Calculated properties

When a neutral Ti interstitial in Hf3TiSe8 [P-3m1] (36-atom cell, from the pure elements) is calculated with BEEF-vdW (remark: doubtful: it includes the strain energy of another functional's geometry), the E_f is -0.5 eV.
When a neutral Cu vacancy in CuO [P4_2/mmc, tetragonal] (in-plane strain: +1.5% biaxial, plane: (001), cell size: 32 atoms, μ_Cu at the Cu-rich limit) is calculated with PET-OMat-S (machine-learned potential), the E_f is 1.3 eV.
We ran GGA-PBEsol on a neutral Rh vacancy (next to 2 Cr and 10 Rh) in Rh8Cr [I4/mmm, tetragonal] (Rh-rich limit, 27-atom supercell) (remark: doubtful: the cells may differ in a second way, such as a distortion that only some of them made, so their differences needn't come from the stated change) and found that its E_f is 2.6 eV.
When a neutral vanadium vacancy in WVNb2C3 [R3m, rhombohedral] (28-atom cell, chemical potentials of the pure elements) is calculated with HSE (remark: doubtful: it includes the strain energy of another functional's geometry), the E_f is 4.1 eV.
We ran GGA-PBEsol on a neutral N interstitial in Sc2Ag3 [I4/mmm] (25-atom cell, Sc-rich) and found that its E_f is -1.7 eV.
We ran r²SCAN on a neutral Rh-on-S antisite (site 2 of 4) in kingstonite (Rh3S4) (S-rich limit, 42-atom supercell) and found that its E_f is 5.1 eV.
We ran r2SCAN+SOC on a neutral Pd vacancy (site 5 of 5) in Pd12CuSb3 [P4/mmm] (32-atom cell, from the pure elements) (remark: doubtful: it includes the strain energy of another functional's geometry) and found that its E_f is 0.7 eV.
We ran GGA-PBEsol on a neutral Sc-on-Ir antisite in CuIr2Sc3 [P4/mmm, tetragonal] (24-atom cell, chemical potentials of the pure elements) and found that its E_f is 2.8 eV.
When a neutral Zr vacancy in Zr3ScN [Pm-3m, cubic] (35-atom cell, chemical potentials of the pure elements) is calculated with HSE (remark: doubtful: it includes the strain energy of another functional's geometry), the E_f is 3.2 eV.
When a neutral Zn vacancy in ZnSr2Ba [C2/m, monoclinic] (32-atom cell, chemical potentials of the pure elements) is calculated with r2SCAN+D3(BJ)-ATM, the E_f is 0.7 eV.
When a neutral Zr vacancy (14-fold site) in Ga2NiZr6 [P-62m, hexagonal] (27-atom cell, chemical potentials of the pure elements) is calculated with GGA-PBEsol, the E_f is 2.9 eV.
We ran SevenNet-0 (machine-learned potential) on a neutral Te-on-Sn antisite (site 3 of 3) in Sn3ZrS7Te [P3m1, trigonal] (36-atom cell, chemical potentials of the pure elements) (remark: doubtful: it includes the strain energy of another functional's geometry) and found that its E_f is 1.6 eV.
We ran rev-vdW-DF2 on a neutral N interstitial in Sb8Te3 [C2/m] (33-atom cell, Sb-rich) (remark: doubtful: it includes the strain energy of another functional's geometry) and found that its E_f is 2.7 eV.
When a neutral S vacancy (site 5 of 5) in ordered PtS1.25Te0.75 [Pm, monoclinic] (24-atom cell, chemical potentials of the pure elements) is calculated with r2SCAN+rVV10, the E_f is 2.1 eV.
When a neutral Pd vacancy in CsRbPdS2 [Imm2] (35-atom cell, from the pure elements) is calculated with HSE (remark: doubtful: it includes the strain energy of another functional's geometry), the E_f is 3.1 eV.
We ran r2SCAN+SOC on a neutral Si-on-W antisite in WTiSi [Pnma, orthorhombic] (24-atom cell, chemical potentials of the pure elements) and found that its E_f is 1.2 eV.